DFT results

La₂RuIr₃ [P6₃/mmc, No. 194] by BLYP → electronic DOS in a window of about ±0.4 eV centered on the Fermi energy 0.790 states/eV per atom
InCrO₂ [R3̄m, No. 166], Mg incorporated on the In sublattice, 1-in-7 replacement by GGA-PBEsol → electronic DOS in a window of about ±0.4 eV centered on the Fermi energy 0.376 states/eV per atom, spin polarization around the Fermi energy 82.53 %, net spin magnetic moment per cell 19.95 Bohr magnetons, max. atomic spin moment ms 2.440 Bohr magnetons
NbGe₂ [P6₄22, No. 181], neutral Ge-on-Nb antisite, 27 atoms/cell by GGA-PBEsol → electronic DOS in a window of about ±0.4 eV centered on the Fermi energy 0.364 states/eV per atom
Al₄Hf₂NbC₆ [R3̄m, No. 166], In incorporated on the Al sublattice (4-fold site), 1-in-16 replacement by HSE → electronic DOS in a window of about ±0.4 eV centered on the Fermi energy 0.139 states/eV per atom
Sc₂PdAg [Fm3̄m, No. 225], neutral vacancy on the Pd sublattice, 32 atoms/cell by HISS → electronic DOS in a window of about ±0.4 eV centered on the Fermi energy 0.542 states/eV per atom
Zr₃Ni₈Al [Cm, No. 8], Nb incorporated on the Zr sublattice (next to 1 Al, 12 Ni and 3 Zr), 1-in-9 replacement by optPBE-vdW → electronic DOS in a window of about ±0.4 eV centered on the Fermi energy 0.853 states/eV per atom
Ba₂Mg₂Au₂Si₃Ge [C2, No. 5] by DFT-LDA → electronic DOS in a window of about ±0.4 eV centered on the Fermi energy 0.296 states/eV per atom
Ta₄Nb₂TiC₇ [Cm, No. 8], neutral vacancy on the C sublattice (site 7 of 7), 42 atoms/cell by HISS → electronic DOS in a window of about ±0.4 eV centered on the Fermi energy 0.276 states/eV per atom
Ag₂Cu₂Al₃ [R3m, No. 160], Ni incorporated on the Cu sublattice (next to 6 Al and 6 Cu), 1-in-8 replacement by r²SCAN → electronic DOS in a window of about ±0.4 eV centered on the Fermi energy 0.282 states/eV per atom
RhPtAl₂ [Cmmm, No. 65], neutral Rh-on-Al antisite, 32 atoms/cell by r²SCAN → electronic DOS in a window of about ±0.4 eV centered on the Fermi energy 0.304 states/eV per atom
Hf₄In₂BN [P3̄m1, No. 164], Pb incorporated on the In sublattice, 1-in-8 replacement by SCAN+rVV10 → electronic DOS in a window of about ±0.4 eV centered on the Fermi energy 0.350 states/eV per atom
AuAg₅Zn₆ [P1̄, No. 2], neutral Au-on-Ag antisite (site 3 of 3), 24 atoms/cell by rev-vdW-DF2 (remark: doubtful: the k-mesh, or the interpolation on it, may be too coarse) → electronic DOS in a window of about ±0.4 eV centered on the Fermi energy 0.233 states/eV per atom
Ca₇In₃O₂ [Cmmm, No. 65] by GGA-PBEsol (remark: doubtful: it relaxed to a cell whose proportions differ from the given one's by over 8%) → electronic DOS in a window of about ±0.4 eV centered on the Fermi energy 0.355 states/eV per atom
PdNiGe [P4/nmm], Mo substituting for Pd, 25% Mo by r2SCAN+rVV10 → electronic DOS in a window of about ±0.4 eV centered on the Fermi energy 0.596 states/eV per atom
LaNi₆Ge₄ [P6̄m2, No. 187], neutral N interstitial defect, 33 atoms/cell by GGA-PBEsol → electronic DOS in a window of about ±0.4 eV centered on the Fermi energy 0.558 states/eV per atom
In₄GaAs₄N [I4/m, No. 87] by r²SCAN → electronic DOS in a window of about ±0.4 eV centered on the Fermi energy 0.369 states/eV per atom